Computed values

[DFT (PBEsol)] CaAu2Si2 (I4/mmm), r2SCAN structure: ⟨vF⟩ = 9.40 ×10⁵ m/s
[HSE06 hybrid DFT] V₃GeN (No. 63), r2SCAN-optimized geometry with lattice parameters a < c < b (remark: a lower, magnetic state may exist): ⟨vF⟩ = 3.98 ×10⁵ m/s
[HSE06 hybrid DFT] LuPtAl (Pnma), r2SCAN structure, axes b < a < c: ⟨vF⟩ = 6.80 ×10⁵ m/s
[r2SCAN meta-GGA] ScPd2Ga (Fm-3m), r2SCAN structure (remark: the lattice has imaginary phonons at 295 K in one or more functionals): ⟨vF⟩ = 6.87 ×10⁵ m/s
[DFT (PBEsol)] CaCuBi (No. 194), relaxed using the r2SCAN functional (remark: without dispersion, so weakly bound layers or chains may lie too far apart; its Fermi surface is small, so slight doping could change this greatly; it has a gap, or nearly one, in some functional, so may be no metal): ⟨vF⟩ = 4.67 ×10⁵ m/s
[DFT (PBEsol)] ullmannite-type NiSbSe, relaxed using the r2SCAN functional: ⟨vF⟩ = 4.01 ×10⁵ m/s
[HSE06 hybrid DFT] Ni₃Bi₂S₂ (No. 12), r²SCAN geometry, cell setting with c < b < a: ⟨vF⟩ = 8.22 ×10⁵ m/s
[DFT (PBEsol)] ZrCu₅ (No. 216), relaxed using the r2SCAN functional: ⟨vF⟩ = 3.63 ×10⁵ m/s